DFT results

| Crystal | Symmetry | Theory | Result |
|---|---|---|---|
| intermetallic Ta3Nb2W | Imma | r²SCAN | resistivity times mean free path along worst axis 7.06 ×10⁻¹⁶ Ω m² |
| intermetallic Mn4Pt15Sn | P4/mmm | r²SCAN | resistivity times mean free path along worst axis 18.9 ×10⁻¹⁶ Ω m²; spin polarisation of current 22 % |
| intermetallic Ca3La2Pt4 | P2_1/c | r²SCAN | resistivity times mean free path along worst axis 53.1 ×10⁻¹⁶ Ω m² |
| Ti2MoMn3 | P4/mmm | r²SCAN | resistivity times mean free path along worst axis 15.5 ×10⁻¹⁶ Ω m²; spin polarisation of current -18 % |
| NiPd3Sb2 | Ibam | r²SCAN | resistivity times mean free path along worst axis 14.5 ×10⁻¹⁶ Ω m² |
| Hf2ZrNiPd3As4 | Pm | r²SCAN | resistivity times mean free path along worst axis 297 ×10⁻¹⁶ Ω m² |
| NiCu3Zn2 | C2/m | r²SCAN | resistivity times mean free path along worst axis 15.5 ×10⁻¹⁶ Ω m² |
| intermetallic Y2RhAuIn4 | Amm2 | r²SCAN | resistivity times mean free path along worst axis 38.4 ×10⁻¹⁶ Ω m² |
| magnesium rhodium aluminum boride Mg2Rh5AlB2 | P4/mbm | r²SCAN | resistivity times mean free path along worst axis 26.8 ×10⁻¹⁶ Ω m² |
| intermetallic Fe2CuZn | Cmm2 | r²SCAN | resistivity times mean free path along worst axis 46.7 ×10⁻¹⁶ Ω m² |
| intermetallic Ni4Zn5Ga | C2/m | r²SCAN | resistivity times mean free path along worst axis 14.8 ×10⁻¹⁶ Ω m² |
| intermetallic Mg3Ag4Al | R-3m | r²SCAN | resistivity times mean free path along worst axis 12.7 ×10⁻¹⁶ Ω m² |